A C atom (in C8H10O2Ru; bonded to 3 C and Ru; one of 2 alike) of the adsorbed product of the step Ru(dmbd)(CO)3 → Ru(dmbd)(CO)2* + CO (dmbd = 2,3-dimethylbutadiene) on hydroxylated ($\bar{1}$11) surface of monoclinic HfO$_2$ with 2.3 terminal and 2.3 bridging OH groups per nm² (at a coverage of 0.76/nm²) was studied in r²SCAN on r²SCAN+rVV10 geometries (remark: the product may have lower forms), where its net Bader charge of the carbon atom in the ground state equals -0.10 e, its final-state Bader charge of C, including the core-hole charge equals -1.19 e and its increase in the adsorbate's Bader electron population with the core hole (an overestimate of the charge transfer) equals 0.12.

A C atom (in C4H10AlO; bonded to H, O and 2 C) of the adsorbed product of the step Si-H* + AlMe2(OiPr) → Si-AlMe(OiPr)* + CH4 on (2×1)-reconstructed Si$_{0.5}$Ge$_{0.5}$(100) with each dimer atom capped by a single H (at a coverage of 0.82/nm²) was studied in r²SCAN on r²SCAN+rVV10 geometries (remark: one random arrangement of the alloy; the product may have lower forms), where its net Bader charge of the carbon atom in the ground state equals 0.58 e, its final-state Bader charge of C, including the core-hole charge equals -0.54 e and its increase in the adsorbate's Bader electron population with the core hole (an overestimate of the charge transfer) equals 0.14.

A C atom (bonded to 3 H and Hf, and to 3 Ru of the surface) of intact adsorbed Hf(MeCp)2Me(OMe) on bare Ru(0001) (coverage 0.63 per nm²) was studied in r²SCAN on r²SCAN+rVV10 geometries (remark: partly dissociated, with a bond stretched by over 18%; at best metastable, as a reacted form is lower), where its net Bader charge of the carbon atom in the ground state equals -0.40 e, its final-state Bader charge of C, including the core-hole charge equals -1.12 e and its increase in the adsorbate's Bader electron population with the core hole (an overestimate of the charge transfer) equals 0.77.

Within r²SCAN on r²SCAN+rVV10 geometries, a C atom (in a molecule with no bond to the surface; bonded to H, C and N; 0.5 Å above the adsorbate-free surface's top heavy atom) of intact adsorbed imidazole on low-cristobalite SiO$_2$ (101) facet carrying trimethylsilyloxy groups at 2.4/nm² and OH at 2.4/nm² (at a coverage of 0.61/nm²) (remark: one of several forms of this termination) is found to have a net Bader charge of the carbon atom in the ground state of 0.33 e, a final-state Bader charge of C, including the core-hole charge of -0.74 e and an increase in the adsorbate's Bader electron population with the core hole (an overestimate of the charge transfer) of 0.09.

Within r²SCAN on r²SCAN+rVV10 geometries, a C atom (in C2H5Zn; bonded to 2 H, C and Zn) of the adsorbed product of the step O-H* + ZnEt2 → O-ZnEt* + C2H6 on amorphous Al2O3 with 7.2 OH per nm² (coverage 0.90 per nm²) (remark: one small patch, and a learned potential made the glass; the surface is metastable, as it has a lower form; the product may have lower forms) is found to have a net Bader charge of the carbon atom in the ground state of -0.31 e, a final-state Bader charge of C, including the core-hole charge of -1.15 e and an increase in the adsorbate's Bader electron population with the core hole (an overestimate of the charge transfer) of 0.16.

Within r²SCAN on r²SCAN+rVV10 geometries, a C atom (in C2H3O2; bonded to 3 H and C) of reacted acetic acid (split into C2H3O2 (on Ti) and H (on O)) on clean rutile-TiO$_2$(110) slab (at a coverage of 0.87/nm²) (remark: other products may be lower) is found to have a net Bader charge of the carbon atom in the ground state of -0.05 e, a final-state Bader charge of C, including the core-hole charge of -1.10 e and an increase in the adsorbate's Bader electron population with the core hole (an overestimate of the charge transfer) of 0.19.

A C atom (bonded to 2 H, C and O) of intact adsorbed EtOH on bare β-Si$_3$N$_4$ (10$\bar{1}$0) surface (at a coverage of 0.76/nm²) was studied in r²SCAN on r²SCAN+rVV10 geometries (remark: a bond of the surface opens), where its net Bader charge of the carbon atom in the ground state equals 0.36 e.